Calculated properties

wz-GaN:Zn,Si with 8.33% Zn and 8.33% Si as percentages of all cation sites, σ = 0, single SQS configuration, Ga$_{40}$Zn$_{4}$Si$_{4}$N$_{48}$ by r²SCAN+rVV10 → Bader charge of Ga (average) 1.67 e, Bader charge of Zn (average) 1.12 e, Bader charge of Si (average) 3.13 e, Bader charge of N (average) -1.75 e
gas-phase reaction Al(N(CH3)2)2(MeCp) → AlH(N(CH3)2)2 + cyclo[C(CH2)CHCHCHCH] by transition-state theory on CCSD(T)//PBE0-D3(BJ) with Lindemann falloff (remark: the same calculation in ωB97M-V missed its lab check on main-group rates; a bond opens before this saddle, over an unknown barrier) → log10(k$_{max}$ / s⁻¹) at 300 °C in 100 Pa N$_{2}$, with k$_{max}$ an upper bound on the rate constant -5.7
a free-standing (101) film of 8 cation layers cut from polar orthorhombic (Pca21) Hf0.5Zr0.5O2, polar axis c, Hf and Zr in alternate planes, with 3 × (O replaced by NH) on each face per 37 Å² cell by r²SCAN+rVV10 (remark: not checked against measurements; it may have no barrier to the lower form; only metastable) → bulk-referenced out-of-plane strain between cation planes 1 and 2 (labeled from the face with positive bound polarization charge) -8.1 %, bulk-referenced out-of-plane strain between cation planes 2 and 3 (labeled from the face with positive bound polarization charge) -5.5 %, bulk-referenced out-of-plane strain between cation planes 3 and 4 (labeled from the face with positive bound polarization charge) 0.7 %, bulk-referenced out-of-plane strain between cation planes 4 and 5 (labeled from the face with positive bound polarization charge) 1.5 %, bulk-referenced out-of-plane strain between cation planes 5 and 6 (labeled from the face with positive bound polarization charge) 0.6 %, bulk-referenced out-of-plane strain between cation planes 6 and 7 (labeled from the face with positive bound polarization charge) 6.3 %
CH$_{3}$C(CH$_{2}$)CH$_{3}$* dissociation to CH$_{3}$C(CH)CH$_{3}$* + H* at the (111) surface of copper by optB88-vdW//rev-vdW-DF2 (remark: not checked against measurements) → Δ$_{r}$E for separately adsorbed species 0.80 eV
gas-phase ion-pair formation e⁻ + HfCp(OMe)2 → Hf(OMe)2⁺ + Cp⁻ + e⁻ by B2GP-PLYP-D3(BJ)//ωB97X-D3(BJ) (remark: not checked against measurements) → thermochemical reaction threshold ΔE(0 K) 8.55 eV
a free-standing (110) film of 12 cation layers cut from tetragonal (P42/nmc) ZrO2, indexed on a 3.6 × 3.6 × 5.2 Å cell, bare by LDA on r²SCAN+rVV10 geometries (remark: not checked against measurements; it may have no barrier to the lower form; only metastable) → surface energy (mean of both faces) 2.04 J m⁻², ΔE$_{tot}$ w.r.t. the bulk P21/c phase 335.0 meV per cation, magnitude of the vacuum-level offset between the two faces 0.01 eV
wurtzite aluminum nitride (P6$_{3}$mc, #186), As-on-N substitution (As$_{\mathrm{N}}$), q = +2, 2 unpaired spins by HSE06 (partly with r²SCAN force constants) + T-matrix (remark: not checked against measurements; the defect's scattering is probably a little low; a weak resonance can come from the cell's size; leaves out scattering by the defect's spin or reorientation; rough, as its electronic state depends on the k-points) → resonant frequency of phonon–defect scattering 2.7 THz
θ-copper dialuminide, Rh-on-Cu substitution (Rh$_{\mathrm{Cu}}$) by PBEsol (remark: not checked against measurements) → lowest principal elastic dipole moment (positive sign: defect expands the lattice) 1.8 eV, P$_{2}$, elastic dipole tensor eigenvalue with P$_{1}$ ≤ P$_{2}$ ≤ P$_{3}$ (positive for expansion) 1.8 eV, largest principal value of the elastic dipole tensor (positive for lattice expansion) 2.3 eV
LaRhGe$_{2}$ (Cmcm, #63), r²SCAN geometry, c < a < b setting by HSE06 + Boltzmann transport with a constant mean free path (remark: the same calculation in r2SCAN missed its lab check; a component's sign depends on the scattering that is assumed; so anisotropic that a polycrystal's value can lie far from the mean) → ordinary Hall effect (OHE) coefficient in a weak a-axis magnetic field at 295 K (negative for electrons) 4.04 ×10⁻¹⁰ m³/C, low-field Hall coefficient R$_{0}$ for H ∥ b at T = 295 K -0.088 ×10⁻¹⁰ m³/C, R$_{H}$ (ordinary, B → 0, B ∥ c, T = 295 K, negative if electron-like) 1.69 ×10⁻¹⁰ m³/C, direction-averaged ordinary low-field Hall coefficient R$_{H}$ at 295 K (negative for electrons) 1.88 ×10⁻¹⁰ m³/C
gas-phase reaction Ir(hfac)(CO)2 → Ir(CF3)(CO)2 + CF3C(O)CHCO, hfac: hexafluoroacetylacetonate by rev-vdW-DF2//PBE0-D3(BJ) (remark: the same calculation in ωB97M-V missed its lab check on main-group barriers; the saddle lies below the separated products; a bond opens before this saddle, over an unknown barrier) → ΔH‡(298 K), single step 220.6 kJ/mol
pristine Ru(0001), O atom (in ClMoO2; bonded to Mo, and to Ru of the surface; one of 2 alike) of the adsorbed product of the step MoO2Cl2 → MoO2Cl* + Cl*, 0.99 nm⁻² coverage by r²SCAN ΔSCF on r²SCAN+rVV10 geometries (remark: not checked against measurements; the product may have lower forms) → ΔBE(O 1s) vs. O bonded to Mo in MoO$_{2}$Cl$_{2}$(g) (adsorbate-free surface work function Φ added) -3.39 eV, ΔBE_initial(O 1s) vs. O bonded to Mo in MoO$_{2}$Cl$_{2}$(g), with Φ of the adsorbate-free surface added -0.43 eV, core-hole screening part of the O 1s CLS relative to O bonded to Mo in an isolated MoO$_{2}$Cl$_{2}$ molecule, with the pre-adsorption surface work function added to the binding energy -2.96 eV
H$_{2}$O + Si(OH)(SiH$_{3}$)$_{3}$ reaction yielding Si(OH)$_{2}$(SiH$_{3}$)$_{2}$ + SiH$_{4}$ in water, un-ionized molecules at 1 M in pure water, without explicit solvation by PBE0-D3(BJ)/SMD//B3LYP-D4 (remark: checked against only a few measurements) → Gibbs free energy change for the reaction at 25 °C -76.8 kJ/mol
cubic yttrium oxide (Ia$\bar{3}$, #206), Va$_{\mathrm{O}}$-mediated N$_{\mathrm{O}}$ diffusion, path: the lowest for long-range travel, charge +1 by r2SCAN (remark: a rival form or path lies close; not checked against measurements) → volume of migration, defined as +∂E$_{m}$/∂p 4.6 Å³, strain derivative of the migration barrier for biaxial strain in the (001) plane (tensile positive), minimum over orientations -138 meV/%, maximum ∂E$_{m}$/∂ε$_{biax}$ over orientations, (001) plane, tensile strain positive 8 meV/%, smallest signed change in migration barrier per unit tensile strain over all orientations, uniaxial stress along [110] -85 meV/%, maximum strain derivative of the migration barrier over orientations, uniaxial stress along [110] (tensile strain positive) 12 meV/%
gas-phase dissociative electron attachment e⁻ + Mo(EtCp)(NO) → Mo(EtCp)⁻ + NO by PBE0-D3(BJ)//ωB97X-D3(BJ) (remark: not checked against measurements; a ground state's spin is unsure) → thermochemical reaction threshold ΔE(0 K) 2.64 eV
dissociation of adsorbed CH$_{3}$CH$_{2}$CH$_{2}$CH into adsorbed CH$_{3}$CH$_{2}$CH$_{2}$C and H on the Ni/Si-terminated NiSi(111) surface by optB88-vdW//rev-vdW-DF2 (remark: not checked against measurements) → Δ$_{r}$E for separately adsorbed species 0.05 eV
gaseous Mo(EtCp)H2⁻, quintet, anion of: (ethylcyclopentadienyl)dihydridomolybdenum by r²SCAN-D4//ωB97X-D3(BJ) (remark: the singlet is spin-contaminated, so the true gap may differ much; a ground state's spin is unsure) → ΔE$_{elec}$(singlet − quintet) 0.39 eV
rearranged, otherwise clean β-Ga$_{2}$O$_{3}$(010) slab with HBr adsorbed at an areal density of 2.9 nm⁻², removal of one surface atom as H2O(g), 1.37 nm² slab cell by RPBE//r²SCAN+rVV10 (remark: not checked against measurements; an upper bound) → removal energy at the easiest site found, with any ligands taken from the surface 1.46 eV
OH-terminated amorphous SiO$_{2}$ (4.1 OH nm⁻²), NH3 adsorbed on a full inhibitor layer of acetic acid (bound by AcOH + OH* → C2H3O2* + H2O; 3.4 per nm²), 1.45 nm² surface unit cell, gas-phase pressure of 10 Pa by transition-state theory on rev-vdW-DF2//r²SCAN+rVV10 (remark: r2SCAN+rVV10 missed its lab check on layers' densities and losses; one patch of a glass that a learned potential made; the slab has a lower form) → log₁₀ of the equilibrium fractional surface coverage of the undissociated molecule at 250 °C, reactions excluded -7.0
a regular In-O bond near the interface of amorphous SiO2 on amorphous InGaZnO4 (model 2), 0.4 Å into the amorphous SiO2 from interface 1, total charge 0, reaction: In-O + H2O → In-OH + H-O by r²SCAN + transition-state theory with a kT/h prefactor (remark: one path at one site in one model; the bonds that change differ from those named; an end point may not be fully relaxed; the start differs between HSE06 and r2SCAN; not checked against measurements) → log10(k$_{f}$/s⁻¹) with zero-point energy correction at 125 °C -5.3, log10(k$_{f}$/s⁻¹) with zero-point energy correction at 400 °C 2.4
YCd3 (Fm-3m), r2SCAN structure by r²SCAN + Boltzmann transport with a constant mean free path (remark: this method missed its lab check) → n$_{H}$(295 K) from the magnitude of the mean Hall coefficient 1.46 ×10²² cm⁻³, ratio of Hall mobility to mean free path (in nm) at 295 K 2.77 cm2/V·s
capture of a free electron by vapor-phase SiCl(OSiH$_{3}$) with dissociation to SiCl⁻ + SiH$_{3}$O by CCSD(T)//ωB97X-D3(BJ) (remark: not checked against measurements) → thermochemical reaction threshold ΔE(0 K) 4.31 eV
bare W(110), pentanenitrile adsorbed, 1.13 nm² cell, gas at 10 Pa by transition-state theory on optB88-vdW//r²SCAN+rVV10 (remark: not checked against measurements) → log₁₀ of the equilibrium fractional surface coverage of the undissociated molecule at 250 °C, reactions excluded 0.0
chlorine incorporated in place of oxygen in an amorphous In-Ga-O network (In-to-Ga ratio of 1 to 1), O position with first-shell Ga at 1.84, 1.84 Å and In at 2.18 Å in the undefected host, E$_{F}$ at the CB minimum, (1/2)Cl$_{2}$ and (1/2)O$_{2}$ as energy references by HSE06 (remark: a learned potential made the glass; not checked against measurements; one site in one model; the ion has left its site, so it's more like an interstitial near a neutral vacancy) → charged-state formation energy (q = -1) 3.53 eV
beta-Si3N4 (P63/m), Sb on Si's site, charge 0, spin 1/2, about Cs symmetry, nucleus: Si with 4 N at 1.71 to 1.74 Å, 5.89 Å from the atom with the most spin, mean of 2 alike by r²SCAN on HSE06 geometries (remark: this charge is never the stable one) → spin-up minus spin-down electron count in the atom's Voronoi cell 0.003 electrons
amorphous indium gallium zinc oxide with an atomic ratio of In:Ga:Zn = 1:3:6, O atom (neighbours Zn at 2.01 Å (which has 4 O), Ga at 2.06 Å (5 O), Zn at 2.16 Å (5 O), In at 2.21 Å (6 O)), melt-quench model no. 4, without defects, 1 eV smearing, energy calibration from the experimental ZnO peak position by LAK with a full core hole on r²SCAN geometries (remark: not checked against measurements; a learned potential made the glass) → O K-edge XAS peak cross-section (1st of 3 peaks) 1.24 Mb, O K-edge XAS peak cross-section (peak 2 of 3) 0.86 Mb, σ$_{abs}$ at the 3rd of 3 O K-edge peaks 0.55 Mb
Rh thermal ALD process CpRh(CO)2/N$_{2}$O on Rh(111), doses: 10 Pa for 2 s then 100 Pa for 10 s, with 5 s purges by a mean-field microkinetic model on r²SCAN+rVV10//rev-vdW-DF2 (worse than guessing on published processes) (remark: this model missed its lab check; the model has no sink for the precursor's carbon, so any that stays limits growth; the slab's lower magnetic state isn't used; self-limited growth, with solid C favoured) → net Rh deposition per ALD cycle at 300 °C 7.3 atoms/nm²
H interstitial near the SiO$_{2}$–Si(111) interface, 5.3 Å deep in the amorphous SiO$_{2}$ measured from interface #2, number of bonds: 1 to O for charge +1 e, 1 to Si for charge -1 e by HISS (remark: one site in one model; a metastable level in HSE06; the same calculation in HSE06 missed its lab check) → thermodynamic transition level ε(0/-1) relative to the Si valence band maximum 1.16 eV
amorphous indium gallium zinc oxide with an atomic ratio of In:Ga:Zn = 3:1:1, Zn atom (neighbours O at 2.04, 2.08, 2.11 and 2.13 Å; H at 1.67 Å; nearest metal Zn at 2.92 Å; 1.67 Å from the defect) at interstitial H (charge -1; as H on metal; nearest metals Zn at 1.7 Å, In at 1.9 Å, In at 3.0 Å, In at 3.3 Å and Ga at 3.4 Å) by r²SCAN ΔSCF (remark: not checked against measurements; a learned potential made the glass; usually not the lowest form at this charge; without the cell's charged background, about 0.2 eV higher per unit of positive charge) → Zn 2p core-level shift (CLS) from the mean Zn binding energy in the pristine film 0.37 eV
gas-phase dissociation AlMe(OMe)⁺ → AlMe⁺ + OCH3 by ωB97M-V//ωB97X-D3(BJ) (remark: not checked against measurements) → dissociation energy (T = 0 K) 4.67 eV
4H-SiC (P63mc), B on C's site next to a vacancy of C, 4H polytype, charge 0, spin 1/2, on the quasi-cubic site of C and the quasi-cubic site of C, about C1 symmetry, nucleus: Si with 3 C at 1.85 to 1.91 Å, with the most spin by PBEsol on HSE06 geometries (remark: the isotropic part lacks core polarization) → isotropic hyperfine constant a(²⁹Si) -174 MHz, axial component b of the ²⁹Si hyperfine tensor (A∥ = a + 2b) -21.9 MHz
isolated neutral I–Bi atom pair, zero of energy at infinitely separated atoms, lowest electronic state obtained by scalar-relativistic MP2 (remark: not checked against measurements) → pair potential V(r) at r = 0.8 Å 978.6 eV, pair potential V(r) at r = 0.9 Å 619.0 eV, pair potential V(r) at r = 1 Å 395.0 eV, pair potential V(r) at r = 1.1 Å 255.6 eV
wz-GaN:Mg,Zr with 12.5% Mg and 12.5% Zr as percentages of all cation sites, no applied stress, one quasirandom Ga$_{36}$Mg$_{6}$Zr$_{6}$N$_{48}$ supercell, single-domain homogeneous reversal by way of the h-BN-type structure by PBEsol (remark: the same calculation in r2SCAN+rVV10 missed its lab check; real films switch at far lower fields) → intrinsic coercive field for forward switching, from the steepest slope of the energy path 22.9 MV/cm, ideal coercive field from the steepest point of the switching energy profile, backward 24.0 MV/cm